With DFT-r2SCAN, we obtain for an O atom (bonded to 2 Ga; 2.30 Å from the defect) at an O vacancy holding two H (charge +2; as one H on metal and a hydroxyl; the missing O was bonded to 2 In and 2 Zn; nearest metals In at 1.9 Å, In at 2.1 Å, Zn at 2.4 Å, Zn at 3.1 Å and Ga at 3.6 Å) in InGaZnO4 (amorphous, low density, 5.53 g/cm³) (remark: such values missed their lab check; a learned potential made the glass) a ¹⁷O NMR quadrupolar coupling parameter C_Q of -5.98 MHz and a quadrupolar asymmetry of 0.69.